First-principles data

| Compound | Symmetry | Case | measured | Functional | Remark | Result |
|---|---|---|---|---|---|---|
| C6H2Br2N2O | P212121 | at 2 GPa | - | r2SCAN+D3(BJ) | doubtful | hole effective mass (harmonic mean over directions) 6.011 m_e |
| MoSe2 | P-6m2 | at 1.5 GPa | MoSe2 (phase not stated): hole mass = 0.75 m_e (monolayer, spin-resolved, heavier of two spin-split valence bands) | GFN1-xTB (tight binding) | doubtful: it relaxed to a cell whose proportions differ from the given one's by over 8% | hole effective mass (harmonic mean over directions) 1.901 m_e |
| rhombohedral CsOsF6 | R-3m | uniaxially strained by -0.5% along [1-100] | - | GGA-PBEsol | doubtful | hole effective mass (harmonic mean over directions) 8.881 m_e |
| trigonal Li2ThBi2 | P-3m1 | pressurized to 2 GPa | - | GGA-PBEsol | - | hole effective mass (harmonic mean over directions) 0.258 m_e |
| monoclinic C8H8N2O2 | C2/c | - | - | BLYP+D3(BJ) | doubtful | hole effective mass (harmonic mean over directions) 3.856 m_e |
| monoclinic CsPF4 | C2 | - | - | r²SCAN | doubtful | hole effective mass (harmonic mean over directions) 5.435 m_e |
| trigonal Sr2MgH6 | P-3m1 | - | - | LDA | doubtful | hole effective mass (harmonic mean over directions) 0.462 m_e |
| orthorhombic K2TlBr3 | Immm | - | - | GGA-PBEsol | doubtful | hole effective mass (harmonic mean over directions) 0.839 m_e |
| tetragonal Ba3In2O6 | I4/mmm | - | - | GGA-PBEsol | - | hole effective mass (harmonic mean over directions) 0.937 m_e |
| CdZnPbO4 | P2/m | - | - | HLE16 | - | hole effective mass (harmonic mean over directions) 2.075 m_e; median optical transition energy 5.843 eV |
| orthorhombic MgCd3Se3Te | Amm2 | - | - | GGA-PBEsol | - | hole effective mass (harmonic mean over directions) 0.202 m_e; G_Hill 14.56 GPa; VRH-averaged elastic modulus E 39.61 GPa; ν_VRH 0.360; longitudinal wave speed cL in a polycrystal 3.594 km s⁻¹ |
| tetragonal LaSb2O4Cl | P4/mmm | - | - | r²SCAN | - | hole effective mass (harmonic mean over directions) 0.815 m_e; G_Hill 30.26 GPa; VRH-averaged elastic modulus E 80.33 GPa; C11 175.6 GPa; C12 83.01 GPa |